formula	space group	functional	modulus of rigidity (G) [GPa]	Young's modulus (Y) [GPa]
V₆TiGe	Pm-3, no. 200	DFT (r2SCAN)	67	178
Ga₅RuMn₄	P4/m, no. 83	DFT (r2SCAN)	61	154
Pt₄HfMg₃	Pmma, no. 51	DFT (r2SCAN)	63	167
In4S3	Pnnm	r2SCAN+rVV10	20	50
NpPd7	Fm-3m	DFT (PBEsol)	59	161
AlCo₂O₄	Imma, no. 74	DFT (r2SCAN)	94	246
Al₂GaMn	P4₂/mnm, no. 136	DFT (r2SCAN)	70	168
InScS₃	Fddd, no. 70	r2SCAN+rVV10	34	84
Mo₃Ti₃B₄	Amm2, no. 38	DFT (r2SCAN)	183	442
Ir₇Fe	Fm-3m, no. 225	DFT (r2SCAN)	212	528
Ba3Pt7B2	R-3m	DFT (r2SCAN)	49	130
Al₆Fe₅Mn	P4/mmm, no. 123	DFT (r2SCAN)	73	186
Al2SbAs	I-42d	DFT (r2SCAN)	38	96
gamma-CuBr	F-43m	DFT (r2SCAN)	12	32
Ba4Lu6O13	Iba2	DFT (r2SCAN)	56	144
Th₄N	Pm-3m, no. 221	DFT (r2SCAN)	45	114